First-principles data

hybrid DFT (HSE06) gives BaInTeO6(11-20) surface (No. 149) (5.5 Å film) a WF of 7.73 eV. BLYP predicts that the (10-10) surface of strontium gold indium germanide Sr3AuIn3Ge2 (No. 189) (19.6 Å film) has a WF of 1.86 eV.